{"compound": "initially bare Rh(111), after adsorbing 8.0 I per nm²", "system": "reaction 1/2 I2(g) → I(surface), 0.75 nm² cell", "method": "rev-vdW-DF2//r2SCAN+rVV10", "remark": "r2SCAN+rVV10 missed its lab check; r2SCAN+rVV10's magnetism here may be an artefact", "mean reaction energy (from zero up to this coverage) [eV]": -1.44, "mean reaction energy (from 5.4 per nm² up to this coverage) [eV]": 0.00}